With PBEsol + harmonic transition-state theory on rescaled r2SCAN geometries and vibrations, we obtain for diffusion of interstitial S in cubic Ta in Im-3m, cubic (remark: not checked against measurements) a log10 diffusivity (m²/s, T = 100 °C) of -23.0, a log10 diffusivity (m²/s, T = 400 °C) of -15.7, a log10 diffusivity (m²/s, T = 800 °C) of -12.4, an effective activation energy of diffusivity, −k_B d(ln D)/d(1/T), at 400 °C of 1.21 eV and a common logarithm of the diffusion frequency factor D₀ in m²/s at 400 °C of -6.7.
With RPBE-D3//r2SCAN+rVV10, we obtain for clean monoclinic HfO2(-111) substrate after CH3 adsorption (0.76 intact molecules per nm²) (remark: not checked against measurements) an E_slab+ads − E_slab − E_ads,free of -0.44 eV.
Calculations on SiCH3(ads) → CH3(ads) + Si(ads) on Si-terminated Mo5Si3(110) with r2SCAN+rVV10//rev-vdW-DF2 (remark: not checked against measurements) yield a reaction energy at infinite separation of the adsorbed species of 0.59 eV.
Calculations on diffusion of B along the (10-11)[1-210] symmetric tilt GB in hcp Ru with RPBE (remark: the same calculation in r2SCAN missed its lab check) yield an energy barrier for interstitial boron migration parallel to [1-210] of 1.07 eV and an energy barrier for interstitial boron migration parallel to [10-1-2] of 1.98 eV.
With r2SCAN + transition-state theory with a kT/h prefactor, we obtain for an ordinary Al–O bond near the interface between the Al2O3 film and the As-terminated GaAs(001) surface (2.7 Å into the amorphous Al2O3 from interface 1, the upper As-terminated (001) face of GaAs against Al2O3, total charge 0, reaction: Al-O + H2 → Al-H + H-O) (remark: one path at one site in one model; the bonds that change differ from those named; not checked against measurements) a lg(k_f/s⁻¹), ZPE-corrected, at 125 °C of -0.6, a lg(k_f/s⁻¹), ZPE-corrected, at 400 °C of 5.2, a log10 of the ZPE-corrected reverse rate constant in s⁻¹ at 125 °C of 4.6 and a log10 of the ZPE-corrected reverse rate constant in s⁻¹ at 400 °C of 8.2.
With r2SCAN+rVV10, we obtain for Sr+Ta co-substituted HfO2 with the tetragonal P42/nmc structure (cation-site fractions: 6.25% Sr, 12.5% Ta) (zero pressure, one Hf26Ta4Sr2O64 SQS) (remark: this method missed its lab check; the tetragonal cell is distorted, and is tetragonal only on average) a ΔE vs. Pca2_1 of 13.6 meV per formula unit.
Calculations on a short-circuited Ru(0001)/Hf0.5Zr0.5O2(111)/Ru(0001) capacitor with a polar Pca2_1 film (6 cation planes thick, ordered alloy, hcp Ru strained to fit the film, abrupt single-domain model, polarization counted from cubic fluorite, with Mg in place of all the outermost cations and 1 O removed for each outermost cation at its top interface, polarized away from the top interface) with TASK on r2SCAN+rVV10 geometries (remark: not checked against measurements) yield a top-interface n-type SBH change from its stoichiometric value of 1.14 eV.
With rev-vdW-DF2, we obtain for the reaction IrF6* → IrF5* + F* on Si-terminated IrSi(011) (axes b < a < c) precovered with 19.1 Ir per nm² (slab area 1.57 × 10⁻¹⁴ cm² per cell) (remark: the surface itself rearranges) a breaking Ir-F bond distance at the TS of 2.60 angstrom, a transition-state imaginary-mode wavenumber with immobile slab atoms, sign dropped of 44 1/cm, a q_Bader(ads) at the TS of -1.35 e and a zero-point energy correction to the forward activation energy of -0.01 eV.